First-principles data

Adsorbed atomic O on the (111) surface of cubic Ni [Fm-3m, cubic] (unreconstructed (557) slab with close-packed, square-faceted steps and 12.0 Å terraces, 1 O per 7.3 Å of step length, occupying a 3-fold hcp hollow at the step with 2 step-edge and 1 terrace Ni neighbors) was studied in RPBE on rescaled PBEsol geometries, where its magnetic moment of O equals 0.2 μB.

Within DFT (r2SCAN), the O-O pair (interstitial O) in cubic Co [Fm-3m, cubic] (two O atoms 4.30 Å apart in a 108-site supercell, each surrounded by 6 Co atoms, no host atom adjacent to both, magnetic moments aligned parallel) is found to have a magnetic moment of O of 0.18 μB.